At the r2SCAN level, Rb2InBr5 (P4/mmm) shows a calculated energy band gap of 2.2 eV.